Computed values

| formula | space group | case | method | remark | vacuum work function [eV] |
|---|---|---|---|---|---|
| PdGa | P213 | (001) surface, 14.6 Å film | HSEsol | - | 4.5 |
| hexagonal In3 Rh2 Sc3(10-10) surface | P-62m | 6.4 Å thick film | r²SCAN+SOC | - | 3.6 |
| orthorhombic Al1 As3 In5 Sb3(110) surface | Amm2 | 8.2 Å thick film | DFT-PBEsol | - | 4.2 |
| tetragonal Ca1 Co1 P2 Rh1(100) surface | I-4m2 | 7.8 Å thick film | DFT (r2SCAN) | - | 4.2 |
| rhombohedral Ba1 Cu2 In1(11-20) surface | R-3m | 4.5 Å thick film | DFT-PBEsol | - | 3.2 |
| Co5 Ni2 | - | film with its surfaces parallel to the (001) planes, ~11 Å thick ({210} of the parent cubic lattice), outermost Co replaced by Cu | HISS | doubtful: the run may have ended in a false, metastable or unconverged electronic or spin state | 4.4 |
| Hf2CN | P4/nmm | (110) surface, 11.4 Å film | DFT (r2SCAN) | - | 2.7 |
| MnFeAl | P4/nmm | (101) surface, 10.7 Å film | DFT-PBEsol | - | 4.3 |
| ZrWCoSi2 | I-4m2 | (100) surface, 3.7 Å film | BLYP | - | 3.6 |
| tetragonal Ge2 Ti3 Zr1(100) surface | I4mm | 7.4 Å thick film | r²SCAN+SOC | - | 3.8 |
| Cr2 V3 W3 | - | film with its surfaces parallel to the (010) planes, t_film ≈ 8 Å, surface ∥ parent {110}_tet | hybrid DFT (HSE06) | - | 4.9 |
| orthorhombic C1 Y3(010) surface | Immm | 7.4 Å thick film | DFT-PBEsol | - | 2.8 |
| hexagonal As1 Au1 N2 V4(11-20) surface | P-6m2 | 6.0 Å thick film | r²SCAN+SOC | - | 4.3 |
| tetragonal C2 N1 Ti6(100) surface | P4_2/mnm | 7.4 Å thick film | DFT (LDA) | - | 2.8 |
| monoclinic Ca1 Ga4(010) surface | C2/m | 9.1 Å thick film | DFT (r2SCAN) | - | 4.1 |
| tetragonal Ba1 Pt4 Si4(001) surface | I4/m | 6.9 Å thick film | hybrid DFT (HSE06) | - | 4.1 |
| Ir4Rh4Ni | - | (110) film, about 11 Å thick (on the ordered crystal's own axes) | HISS | - | 5.4 |
| tetragonal Bi1 Mg8(001) surface | I4/mmm | 8.9 Å thick film | r²SCAN+D3(BJ) | - | 3.7 |
| SrMg3La2 | P4/mmm | (110) surface, 5.6 Å film | DFT (r2SCAN) | - | 3.1 |
| Au2Sn3 | R-3c | (10-11) surface, 11.7 Å film | DFT-PBEsol | - | 4.5 |
| tetragonal Ag1 Hf1 Mg1 Zr1(110) surface | P4mm | 4.5 Å thick film | DFT (r2SCAN) | - | 3.6 |
| monoclinic Ni1 S4 V2(001) surface | C2/m | 15.6 Å thick film | AM05 | - | 5.1 |
| D019 WIr3(10-10) surface | - | 4.8 Å thick film | r²SCAN+D3(BJ)-ATM | - | 5.0 |
| Cr2SbTe6 | P-31m | (11-20) surface, 14.0 Å film | DFT-PBEsol | not the ground state | 4.8 |
| trigonal Al1 As2 Ga1(11-20) surface | P-3m1 | 5.6 Å thick film | DFT (LDA) | doubtful: the cell's symmetry or starting geometry may have kept it from a lower structure | 5.2 |
| tetragonal Ag1 Ge2 Hf1(101) surface | P4/nmm | 3.6 Å thick film | r²SCAN+rVV10 | - | 4.6 |
| LiCeSn2 | Cmcm | (001) surface, 6.8 Å film | PBEsol+SOC | - | 3.9 |
| orthorhombic Cu1 Mn1 Se3 Sr1(110) surface | Cmcm | 7.5 Å thick film | DFT-PBEsol | - | 4.2 |
| cubic In1 Mn1 Pd2(110) surface | Fm-3m | 4.5 Å thick film | DFT (r2SCAN) | - | 4.4 |
| Mg6InBi5 | P-1 | (010) surface, 13.1 Å film | BEEF-vdW | - | 4.3 |
| rhombohedral Mg1 S2 Sc1(10-10) surface | R-3m | 10.4 Å thick film | hybrid DFT (HSE06) | - | 4.0 |
| hexagonal Al2 B6 Mg1(10-10) surface | P6/mmm | 18.2 Å thick film | DFT-PBEsol | - | 5.1 |